compound  system  method  remark  result
hydrogen-decorated oxygen vacancy close to the a-Al2O3/bixbyite-In2O3(001) interface  0.0 Å into the bixbyite In2O3 from interface 1  DFT-r2SCAN  one site in one model; not checked against measurements  Eb(H) at constant q = +1 (vs. free H atom, Eb > 0 means bound) 3.57 eV; E_bind(H) (isolated-atom reference, exothermic positive, EF = E_CBM of bixbyite In2O3) 3.11 eV
As dangling bond (backed by one Al, one Ga and one In) with added H near the interface of Al2O3 on As-terminated In0.5Ga0.5As(001)  0.8 Å into the In0.5Ga0.5As from interface 2, the lower As-terminated (001) face of In0.5Ga0.5As against Al2O3  DFT-HSE06  one site in one model; the carrier is trapped on other atoms nearby; a lower structure may be missing; not checked against measurements  Eb(H) at constant q = 0 (vs. free H atom, Eb > 0 means bound) 2.66 eV
O vacancy with added H near the interface of orthorhombic Hf0.5Zr0.5O2(100) on amorphous SiO2  0.7 Å into the orthorhombic Hf0.5Zr0.5O2 from interface 1  DFT-r2SCAN  one site in one model; the passivant doesn't stay bonded at the defect; its depth differs with its charge; not checked against measurements  Eb(H) at constant q = +2 (vs. free H atom, Eb > 0 means bound) 1.20 eV
N on Si's site with added H near the interface of pseudomorphic Si0.75Ge0.25 on Si(001)  3.7 Å into the Si from interface 1  DFT-r2SCAN  one site in one model; not checked against measurements  Eb(H) at constant q = 0 (vs. free H atom, Eb > 0 means bound) 2.93 eV; Eb vs. free H atom (EF = EV of Si0.75Ge0.25, positive when bound) 2.93 eV; energy gain on capture of a neutral H atom from vacuum (Fermi level at the centre of the Si0.75Ge0.25 gap, positive if exothermic) 2.93 eV; binding energy relative to an isolated H atom with the Fermi level at the conduction band minimum of Si0.75Ge0.25 (positive = bound) 2.77 eV
an O vacancy with added H near the interface of amorphous SiO2 on amorphous InGaZnO4 (model 2)  0.5 Å into the amorphous InGaZnO4 from interface 2  HISS  one site in one model; the defect moves or rebonds away from this site; a lower structure may be missing; the passivant doesn't stay bonded at the defect; includes a wider rearrangement of the stack; not checked against measurements  binding energy of H relative to a free H atom (positive if bound), Fermi level at the VBM of amorphous InGaZnO4 5.52 eV; dissociation energy for release of a free H atom, EF at midgap of a-InGaZnO4 3.74 eV
substitutional aluminum (Al_In) with additional hydrogen near the a-HfO2/a-In3GaZn2O8 heterointerface  6.9 Å into the amorphous In3GaZn2O8 from interface 1  DFT-r2SCAN  one site in one model; includes a wider rearrangement of the stack; not checked against measurements  binding energy of H relative to a free H atom (positive if bound), Fermi level at the VBM of amorphous In3GaZn2O8 4.69 eV; dissociation energy for release of a free H atom, EF at midgap of a-In3GaZn2O8 4.10 eV; H binding energy with EF at the conduction band edge of a-In3GaZn2O8 (free-atom reference, positive = bound) 3.51 eV
an O vacancy with added H near the interface of SiO2 on 4H-SiC(11-20)  0.6 Å into the amorphous SiO2 from interface 1  DFT-r2SCAN  one site in one model; the passivant doesn't stay bonded at the defect; not checked against measurements  Eb(H) at constant q = +1 (vs. free H atom, Eb > 0 means bound) 3.35 eV; Eb(H) at constant q = 0 (vs. free H atom, Eb > 0 means bound) 2.17 eV; binding energy of H relative to the gas-phase atom (Fermi energy at the valence-band maximum of 4H-SiC, positive if favourable) 3.26 eV; energy released on binding a free H atom with the Fermi level in the middle of the 4H-SiC band gap 2.17 eV; binding energy with respect to free atomic hydrogen for a Fermi level at the 4H-SiC conduction-band edge (positive means favourable) 3.47 eV
substitutional hafnium (Hf_In) with additional hydrogen near the a-HfO2/a-In2O3 heterointerface  3.0 Å into the amorphous In2O3 from interface 1  DFT-HSE06  one site in one model; not checked against measurements  Eb(H) at constant q = +2 (vs. free H atom, Eb > 0 means bound) 5.16 eV; H binding energy with EF at the conduction band edge of a-In2O3 (free-atom reference, positive = bound) 3.64 eV
substitutional tungsten (W_In) with additional hydrogen near the a-Al2O3/a-In3GaZn2O8 heterointerface  2.5 Å into the amorphous In3GaZn2O8 from interface 1  DFT-r2SCAN  one site in one model; not checked against measurements  Eb(H) at constant q = +3 (vs. free H atom, Eb > 0 means bound) 2.36 eV
Ga dangling bond (backed by three N) with added H near the interface of SiO2 on the polar faces of Al0.25Ga0.75N  0.5 Å into the Al0.25Ga0.75N from interface 1, the metal face, (0001), of Al0.25Ga0.75N against SiO2  HISS  one site in one model; a lower structure may be missing; not checked against measurements  Eb(H) at constant q = 0 (vs. free H atom, Eb > 0 means bound) 3.44 eV; binding energy relative to an isolated H atom with the Fermi level at the conduction band minimum of Al0.25Ga0.75N (positive = bound) 3.10 eV
Si dangling bond (backed by three Si) with added H near the interface of nitrided SiO2 on Si(001)  1.4 Å into the Si from interface 1  HISS  one site in one model; a lower structure may be missing; the same calculation in HSE06 missed its lab check  Eb(H) at constant q = 0 (vs. free H atom, Eb > 0 means bound) 3.52 eV; H binding energy with respect to the isolated atom, Fermi energy at the valence-band edge of Si (positive if binding is favourable) 3.49 eV; binding energy Eb with respect to a free H atom (EF at Si mid-gap, Eb > 0 if bound) 3.52 eV; energy required to remove H as a free atom with EF at the bottom of the Si conduction band 3.28 eV
Si dangling bond (backed by two Si and one O) with added H near the interface of HfO2/SiO2 on Si(001)  0.6 Å into the Si from interface 1, the upper (001) face of Si against SiO2  DFT-r2SCAN  one site in one model; a lower structure may be missing; the same calculation in HSE06 missed its lab check  Eb(H) at constant q = 0 (vs. free H atom, Eb > 0 means bound) 3.55 eV; H binding energy with respect to the isolated atom, Fermi energy at the valence-band edge of Si (positive if binding is favourable) 3.44 eV; binding energy Eb with respect to a free H atom (EF at Si mid-gap, Eb > 0 if bound) 3.55 eV; energy required to remove H as a free atom with EF at the bottom of the Si conduction band 3.55 eV
substitutional hafnium (Hf_Zn) with additional hydrogen near the a-Al2O3/a-InGaZn4O7 heterointerface  2.3 Å into the amorphous InGaZn4O7 from interface 1  DFT-r2SCAN  one site in one model; not checked against measurements  Eb(H) at constant q = +2 (vs. free H atom, Eb > 0 means bound) -0.02 eV; binding energy of H relative to a free H atom (positive if bound), Fermi level at the VBM of amorphous InGaZn4O7 3.82 eV; dissociation energy for release of a free H atom, EF at midgap of a-InGaZn4O7 3.16 eV; H binding energy with EF at the conduction band edge of a-InGaZn4O7 (free-atom reference, positive = bound) 2.50 eV
P on Si's site with added H near the interface of HfO2/SiO2 on Si0.75Ge0.25(001) strained to Si  3.1 Å into the Si0.75Ge0.25 from interface 1, the upper (001) face of Si0.75Ge0.25 against SiO2  DFT-r2SCAN  one site in one model; the passivant doesn't stay bonded at the defect; not checked against measurements  Eb vs. free H atom (EF = EV of Si0.75Ge0.25, positive when bound) 1.54 eV; energy gain on capture of a neutral H atom from vacuum (Fermi level at the centre of the Si0.75Ge0.25 gap, positive if exothermic) 1.82 eV; binding energy relative to an isolated H atom with the Fermi level at the conduction band minimum of Si0.75Ge0.25 (positive = bound) 2.11 eV
substitutional magnesium (Mg_Ga) with additional hydrogen near the a-Al2O3/a-InGa3Zn2O8 heterointerface  2.3 Å into the amorphous InGa3Zn2O8 from interface 1  HISS  one site in one model; not checked against measurements  Eb(H) at constant q = 0 (vs. free H atom, Eb > 0 means bound) 5.11 eV; binding energy of H relative to a free H atom (positive if bound), Fermi level at the VBM of amorphous InGa3Zn2O8 5.11 eV; dissociation energy for release of a free H atom, EF at midgap of a-InGa3Zn2O8 4.74 eV; H binding energy with EF at the conduction band edge of a-InGa3Zn2O8 (free-atom reference, positive = bound) 2.84 eV
Al on Ga's site with added H near the interface of amorphous HfO2 on amorphous InGaZnO4  1.0 Å into the amorphous InGaZnO4 from interface 1  DFT-HSE06  one site in one model; not checked against measurements  binding energy of H relative to a free H atom (positive if bound), Fermi level at the VBM of amorphous InGaZnO4 6.20 eV; dissociation energy for release of a free H atom, EF at midgap of a-InGaZnO4 4.89 eV; H binding energy with EF at the conduction band edge of a-InGaZnO4 (free-atom reference, positive = bound) 3.58 eV
Si₂N dangling-bond center near the Si(001)–Si2N2O interface after H addition  4.6 Å into the amorphous Si2N2O from interface 1  DFT-HSE06  one site in one model; a lower structure may be missing; not checked against measurements  Eb(H) at constant q = 0 (vs. free H atom, Eb > 0 means bound) 4.65 eV; H binding energy with respect to the isolated atom, Fermi energy at the valence-band edge of Si (positive if binding is favourable) 4.36 eV; binding energy Eb with respect to a free H atom (EF at Si mid-gap, Eb > 0 if bound) 3.79 eV; energy required to remove H as a free atom with EF at the bottom of the Si conduction band 3.23 eV
N dangling bond (backed by two Si) with added H near the interface of SiO2 on Si3N4  4.4 Å into the amorphous Si3N4 from interface 1  DFT-r2SCAN  one site in one model; a lower structure may be missing; not checked against measurements  Eb(H) at constant q = 0 (vs. free H atom, Eb > 0 means bound) 4.78 eV; binding energy of H relative to a free H atom (positive if bound), Fermi level at the VBM of amorphous Si3N4 4.78 eV; dissociation energy for release of a free H atom, EF at midgap of a-Si3N4 3.74 eV; H binding energy with EF at the conduction band edge of a-Si3N4 (free-atom reference, positive = bound) 1.96 eV
Ge dangling bond (backed by three Ge) with added H near the interface of GeO2 on Ge(001) (model 2)  2.3 Å into the Ge from interface 1  DFT-HSE06  one site in one model; a lower structure may be missing; not checked against measurements  Eb(H) at constant q = 0 (vs. free H atom, Eb > 0 means bound) 3.13 eV; H binding energy with respect to the isolated atom, Fermi energy at the valence-band edge of Ge (positive if binding is favourable) 3.11 eV; binding energy Eb with respect to a free H atom (EF at Ge mid-gap, Eb > 0 if bound) 2.78 eV; energy required to remove H as a free atom with EF at the bottom of the Ge conduction band 2.44 eV
substitutional nitrogen (N_O) with additional hydrogen near the a-HfO2/a-InGaZn4O7 heterointerface  0.5 Å into the amorphous InGaZn4O7 from interface 1  HISS  one site in one model; its depth differs with its charge; the passivant doesn't stay bonded at the defect; not checked against measurements  Eb(H) at constant q = +2 (vs. free H atom, Eb > 0 means bound) 4.23 eV
a Se vacancy with added H near the interface of amorphous HfO2 on monolayer WSe2  1.6 Å into the monolayer WSe2 from interface 1  HSE06+D3(BJ)  one site in one model; the passivant doesn't stay bonded at the defect; its depth differs with its charge; not checked against measurements  binding energy (positive if bound) relative to a free H atom (Fermi level at the VBM of monolayer WSe2) 3.29 eV
O vacancy with added H near the amorphous Al2O3/amorphous InGaZnO4 interface  2.0 Å into the amorphous Al2O3 from interface 1  DFT-HSE06  one site in one model; a lower structure may be missing; the passivant doesn't stay bonded at the defect; its depth differs with its charge; not checked against measurements  Eb(H) at constant q = +2 (vs. free H atom, Eb > 0 means bound) 2.00 eV
an O vacancy with added H near the interface of Al2O3 on GaN(0001)  0.8 Å into the amorphous Al2O3 from interface 1, the Ga face, (0001), of GaN against Al2O3  DFT-r2SCAN  one site in one model; a lower structure may be missing; the passivant doesn't stay bonded at the defect; includes a wider rearrangement of the stack; its depth differs with its charge; not checked against measurements  Eb vs. free H atom (EF = EV of GaN, positive when bound) 3.67 eV
O vacancy with added H near the amorphous HfO2/amorphous InGa3Zn2O8 interface  2.0 Å into the amorphous HfO2 from interface 1  DFT-HSE06  one site in one model; includes a wider rearrangement of the stack; a lower structure may be missing; the passivant doesn't stay bonded at the defect; not checked against measurements  binding energy of H relative to a free H atom (positive if bound), Fermi level at the VBM of amorphous InGa3Zn2O8 6.37 eV; dissociation energy for release of a free H atom, EF at midgap of a-InGa3Zn2O8 4.94 eV; H binding energy with EF at the conduction band edge of a-InGa3Zn2O8 (free-atom reference, positive = bound) 3.51 eV
near-interfacial V_O (H added) in Al2O3/Si(001)  0.2 Å into the amorphous Al2O3 from interface 1, the upper (001) face of Si against Al2O3  DFT-r2SCAN  one site in one model; not checked against measurements  Eb(H) at constant q = 0 (vs. free H atom, Eb > 0 means bound) 1.51 eV; H binding energy with respect to the isolated atom, Fermi energy at the valence-band edge of Si (positive if binding is favourable) 2.25 eV; binding energy Eb with respect to a free H atom (EF at Si mid-gap, Eb > 0 if bound) 1.87 eV
Si dangling bond (backed by three O) with added H near the interface of nitrided SiO2 on Si0.75Ge0.25(110) strained to Si  6.1 Å into the amorphous SiO2 from interface 1  DFT-HSE06  one site in one model; a lower structure may be missing; this method missed its lab check  Eb(H) at constant q = 0 (vs. free H atom, Eb > 0 means bound) 4.21 eV; Eb vs. free H atom (EF = EV of Si0.75Ge0.25, positive when bound) 4.12 eV; energy gain on capture of a neutral H atom from vacuum (Fermi level at the centre of the Si0.75Ge0.25 gap, positive if exothermic) 4.21 eV; binding energy relative to an isolated H atom with the Fermi level at the conduction band minimum of Si0.75Ge0.25 (positive = bound) 4.21 eV
O vacancy with added H near the amorphous Al2O3/amorphous SiO2 interface  1.2 Å into the amorphous Al2O3 from interface 1  DFT-HSE06  one site in one model; a nearby site is lower; a lower state of another sort isn't counted; includes a wider rearrangement of the stack; a lower structure may be missing; the passivant doesn't stay bonded at the defect; not checked against measurements  binding energy of H relative to a free H atom (positive if bound), Fermi level at the VBM of amorphous Al2O3 4.47 eV
threefold-coordinated Si atom (neighbors Ge, O and Si) with H added near the interface of HfO2/SiO2 on Si0.5Ge0.5(001) biaxially strained to match Si  0.6 Å into the Si0.5Ge0.5 from interface 1, the upper (001) face of Si0.5Ge0.5 against SiO2  DFT-r2SCAN  one site in one model; a lower structure may be missing; the same calculation in HSE06 missed its lab check  Eb(H) at constant q = 0 (vs. free H atom, Eb > 0 means bound) 3.55 eV; Eb vs. free H atom (EF = EV of Si0.5Ge0.5, positive when bound) 3.55 eV; energy gain on capture of a neutral H atom from vacuum (Fermi level at the centre of the Si0.5Ge0.5 gap, positive if exothermic) 3.55 eV; binding energy relative to an isolated H atom with the Fermi level at the conduction band minimum of Si0.5Ge0.5 (positive = bound) 3.55 eV
N dangling bond (backed by three Ga) with added H near the interface of Al2O3 on Al0.25Ga0.75N(0001)  1.2 Å into the Al0.25Ga0.75N from interface 2, the N face, (000-1), of Al0.25Ga0.75N against Al2O3  HISS  one site in one model; a lower structure may be missing; not checked against measurements  Eb(H) at constant q = 0 (vs. free H atom, Eb > 0 means bound) 4.83 eV; Eb vs. free H atom (EF = EV of Al0.25Ga0.75N, positive when bound) 4.83 eV; energy gain on capture of a neutral H atom from vacuum (Fermi level at the centre of the Al0.25Ga0.75N gap, positive if exothermic) 4.52 eV; binding energy relative to an isolated H atom with the Fermi level at the conduction band minimum of Al0.25Ga0.75N (positive = bound) 2.22 eV
Si dangling bond (backed by two O and one Ge) with added H near the interface of SiO2 on Ge(001)  1.1 Å into the amorphous SiO2 from interface 2  DFT-HSE06  one site in one model; a nearby site is lower; a lower state of another sort isn't counted; a lower structure may be missing; this method missed its lab check  Eb(H) at constant q = 0 (vs. free H atom, Eb > 0 means bound) 3.76 eV
Si dangling bond (backed by two N and one O) with added H near the interface of Si4O5N2 on Si(001)  1.9 Å into the amorphous Si4O5N2 from interface 1  DFT-r2SCAN  one site in one model; a lower structure may be missing; not checked against measurements  Eb(H) at constant q = 0 (vs. free H atom, Eb > 0 means bound) 4.10 eV; H binding energy with respect to the isolated atom, Fermi energy at the valence-band edge of Si (positive if binding is favourable) 3.41 eV; binding energy Eb with respect to a free H atom (EF at Si mid-gap, Eb > 0 if bound) 3.79 eV; energy required to remove H as a free atom with EF at the bottom of the Si conduction band 4.10 eV
O dangling bond (backed by three Hf) with added H near the interface of amorphous HfO2 on monolayer MoS2  2.0 Å into the amorphous HfO2 from interface 1  HSE06+D3(BJ)  one site in one model; a lower structure may be missing; not checked against measurements  binding energy (positive if bound) relative to a free H atom (Fermi level at mid-gap of monolayer MoS2) 3.99 eV; binding energy (positive if bound) relative to a free H atom (Fermi level at the CBM of monolayer MoS2) 2.93 eV